First-principles data

We ran r2SCAN meta-GGA on Ca2Hf3Ge4 (Pnma) and found that its shear modulus of elasticity is 54 GPa and its modulus of elasticity in tension is 133 GPa.
We ran r2SCAN meta-GGA on LiBS2 (I-42d) and found that its shear modulus of elasticity is 41 GPa and its modulus of elasticity in tension is 105 GPa.
When ScHfN2 (R-3m) is calculated with r2SCAN meta-GGA, the shear modulus of elasticity is 186 GPa and the modulus of elasticity in tension is 444 GPa.
We ran r²SCAN+U on monoclinic NaLaCo2O5 (P21/m) and found that its shear modulus of elasticity is 64 GPa and its modulus of elasticity in tension is 170 GPa.
We ran r2SCAN meta-GGA on Zr4Ge4Si (Pmmn) and found that its shear modulus of elasticity is 79 GPa and its modulus of elasticity in tension is 196 GPa.
We ran r2SCAN meta-GGA on cubic Cs2LiAlCl6 (Fm-3m) and found that its shear modulus of elasticity is 12 GPa and its modulus of elasticity in tension is 32 GPa.
When orthorhombic KBeN (Cmce) is calculated with r2SCAN meta-GGA, the shear modulus of elasticity is 49 GPa and the modulus of elasticity in tension is 115 GPa.
We ran r²SCAN+rVV10 on rhombohedral CaLaSi2Te6 (R3) and found that its shear modulus of elasticity is 7 GPa and its modulus of elasticity in tension is 19 GPa.
We ran r2SCAN meta-GGA on monoclinic (VO)2(SeO3)3 (P21/c) and found that its shear modulus of elasticity is 27 GPa and its modulus of elasticity in tension is 65 GPa.
We ran r²SCAN+rVV10 on Co3CuGa4 (Im-3m) and found that its shear modulus of elasticity is 74 GPa and its modulus of elasticity in tension is 194 GPa.
When tetragonal Nb4C2N (I4/mmm) is calculated with r2SCAN meta-GGA, the shear modulus of elasticity is 156 GPa and the modulus of elasticity in tension is 394 GPa.
When rhombohedral Mn3Si2O(PO4)6 (R-3) is calculated with r²SCAN+U, the shear modulus of elasticity is 61 GPa and the modulus of elasticity in tension is 141 GPa.